First-principles data

At the RPBE//r²SCAN+rVV10 level, the reaction SiH3* → SiH* + H2(g) (elimination from an adsorbed fragment; the group's H leaves with one of its own H atoms) at the two atoms of one dimer (Ge-SiH3 and Ge-H) on 2×1-reconstructed Si(001), otherwise H-terminated (2.36 nm² cell) (remark: not checked against measurements; other bonds change too) shows an Ea,rev (from adsorbed products) of 0.29 eV.

According to r²SCAN+rVV10 in VASP, adsorbed SF4 on a bare α-Al2O3 (0001) surface (coverage 0.73 per nm², intact) (remark: not checked against measurements; partly dissociated, with a bond stretched by over 18%; at best metastable, as a reacted form is lower in r2SCAN+rVV10) has an adsorbate binding energy Eb (more negative = stronger binding) of -2.02 eV.

At the optB88-vdW//rev-vdW-DF2 level, Al(N(CH3)2)(CH3) adsorbed on Mo(321) (remark: the same calculation in rev-vdW-DF2 missed its lab check) shows an E_f (vs. Al(s), CH4(g), NH3(g), H2(g)) of -0.57 eV.

According to ωB97M-V//ωB97X-D3(BJ), the gas-phase dissociative electron attachment e⁻ + WF2Cl2 → WF2Cl + Cl⁻ (remark: not checked against measurements) has a 0 K thermochemical threshold energy of 0.15 eV.

According to r²SCAN+rVV10, a vacuum-separated HfO2 (001) slab containing 5 cation planes and constructed from the nonpolar orthorhombic structure (space group Pbcn) (indexed on a 4.9 × 5.7 × 5.2 Å cell, bare) (remark: not checked against measurements) has an average bond length d_avg in cation layer 1 from the surface (mean of both sides of the slab) of 2.020 Å, an average bond length d_avg in cation layer 2 from the surface (mean of both sides of the slab) of 2.077 Å and an average bond length d_avg in cation layer 3 from the surface (mean of both sides of the slab) of 2.085 Å.

At the LAK on r²SCAN geometries level, a Ga atom (bonded to 4 O; 3.65 Å from the defect) at an O vacancy (charge 0; the missing O was bonded to 3 In and 1 Ga; nearest metals In at 1.8 Å, Ga at 1.9 Å, In at 2.6 Å, In at 3.4 Å and In at 3.6 Å) in a-In–Ga–Zn–O with cation ratio In:Ga:Zn = 2:1:1 (remark: such values missed their lab check; a learned potential made the glass) shows a ⁷¹Ga NMR quadrupolar coupling parameter C_Q of 20.1 MHz.

According to PBEsol on HSE06 geometries, the vacancy–hydrogen complex (V_{O}–H_{i}) in sinoite (disilicon dinitride oxide) (charge -2, spin 1/2, about C1 symmetry, nucleus: N with 3 Si at 1.68 to 1.89 Å, 1.89 Å from the atom with the most spin) has an a_iso(¹⁴N) of 24.7 MHz, a dipolar hyperfine coupling T of ¹⁴N (A∥ = A_iso + 2T) of 1.70 MHz, a ¹⁴N nuclear quadrupole coupling constant of -1.88 MHz and a Voronoi spin population of the atom of 0.048 electrons.

At the r2SCAN level, an O atom (neighbours Ga at 1.87 Å (which has 5 O), Ga at 1.95 Å (5 O), In at 2.11 Å (3 O); 3.83 Å from the defect) at an O vacancy holding one H (charge 0; as H on metal; the missing O was bonded to 1 In and 3 Ga; nearest metals Ga at 2.1 Å, In at 2.1 Å, Ga at 2.3 Å, Ga at 2.4 Å and Ga at 3.3 Å) in amorphous indium-gallium oxide (1:2 In:Ga) (remark: not checked against measurements; a learned potential made the glass; this form is never the stable one in HSE06) shows a ¹⁷O isotropic hfcc of -41.3 MHz, a smallest-magnitude principal value of the ¹⁷O hyperfine tensor of -31.1 MHz, an intermediate-magnitude principal value of the ¹⁷O hyperfine tensor of -31.3 MHz and a principal value of A(¹⁷O) with the largest magnitude of -61.3 MHz.

At the r2SCAN level, a Ga atom (bonded to 5 O; 3.55 Å from the defect) at an O vacancy (charge +2; the missing O was bonded to 2 In and 1 Zn; nearest metals In at 2.2 Å, In at 2.5 Å, Zn at 2.7 Å, Ga at 3.4 Å and Ga at 3.5 Å) in a-In–Ga–Zn–O with cation ratio In:Ga:Zn = 1:3:2 (remark: such values missed their lab check; a learned potential made the glass; includes a lasting rearrangement of the glass; the sign means little, as η is near 1) shows a ⁷¹Ga NMR quadrupolar coupling parameter C_Q of -18.2 MHz and an asymmetry ηQ of the quadrupole coupling tensor of 0.98.

At the binary-encounter-Bethe (BEB) theory on Hartree-Fock orbitals with an ωB97M-V threshold level, gaseous CrO2HEt (name: ethylhydridodioxochromium) (remark: not checked against measurements; its ionization threshold is unsure; Hartree-Fock's electronic state may differ from DFT's) shows a total EI cross section (100 eV) of 10.9 Å², a total EI cross section (200 eV) of 9.26 Å², a total EI cross section (500 eV) of 5.77 Å² and a total EI cross section (1000 eV) of 3.59 Å².

According to r²SCAN-D4//ωB97X-D3(BJ), the gas-phase dissociative electron attachment e⁻ + Ru(dmbd)(CO)3 → Ru(CO)3⁻ + dmbd (dmbd: 2,3-dimethylbutadiene) (remark: not checked against measurements) has a 0 K thermochemical threshold energy of 0.84 eV.

According to r²SCAN+rVV10, layered h-Al0.75Sc0.25N (constrained flat) with 12.5 cat.% Zn and charge-compensating nitrogen vacancies (4.17% of N sites) (stress-free, one quasi-random Al30Sc12Zn6N46 cell) (remark: not checked against measurements) has an energy relative to the wurtzite phase of 76.5 meV per formula unit.